DFT results

formula	space group	method	remark	energy of mixing ΔE_mix (reference states: HgSnAs2 and ZnSnAs2, both in space group I-42d) [meV atom⁻¹]
ordered Zn0.5Hg0.5SnAs2	I-4, No. 82	PBEsol+SOC	doubtful: it includes the strain energy of another functional's geometry	4.212